[PET-OMAD-S (machine-learned potential)] SrMg2ZnGa (space group #107): mean atomic volume = 23 Å³ per atom
[DFT-PBEsol] Nb4Co (space group #69): mean atomic volume = 16 Å³ per atom
[MACE-MPA-0 (machine-learned potential)] MgCu4Zn2Ga (space group #123): mean atomic volume = 14 Å³ per atom
[DFT (LDA)] AlB2N3 (space group #8): mean atomic volume = 8 Å³ per atom
[r²SCAN+D3(BJ)] Li2InAlSe4 (space group #82): mean atomic volume = 24 Å³ per atom
[DFT-r2SCAN] Sb3AlNAs3 (space group #8), under biaxial strain of +1.5% in the (001) plane (remark: doubtful: it relaxed to a cell whose proportions differ from the given one's by over 8%): mean atomic volume = 27 Å³ per atom
[MACE-MPA-0 (machine-learned potential)] YLiSSe (space group #35): mean atomic volume = 23 Å³ per atom
[DFT (LDA)] WReTe4 (space group #160): mean atomic volume = 25 Å³ per atom